Calculated properties

1. AlNaTe2 (C2): HSE computed Eg^dir 2.83 eV, computed fundamental gap including spin–orbit effects 2.62 eV
2. CsK4BaMg8Ga8(NO)F48·2H2O (P1), (-111) surface: r²SCAN surface formation energy 0.5 J/m^2
3. In2Na7IO10 (C2/m): HSE computed energy band gap 3.1 eV
4. NbYTlO2 (P3): r²SCAN atomic volume 18 Å^3/atom
5. TiCrO3 (R3c): r²SCAN+U net magnetic moment μ 0.4 μB/atom
6. ZnScPS (P3m1): r²SCAN+rVV10 G 46 GPa, Young's modulus 117 GPa
7. Al2GaNaAs2Se2 (P-4m2), light: 520, lifetime: 1, gap: HSE06, bands: semilocal: a photovoltaic cell's simulation (drift-diffusion, with HSE06's gap and AMSET on r²SCAN's bands) ηPV (520 nm laser illumination) 50.1 %, PV cell open circuit voltage under laser light (λ = 520 nm) 1.58 V, short-circuit current per unit incident power under 520 nm laser illumination 397 mA/W, J–V curve fill factor at a laser wavelength of 520 nm 80 %
8. RuHfCu2S5 (R3m): r²SCAN+rVV10 atomic volume 18 Å^3/atom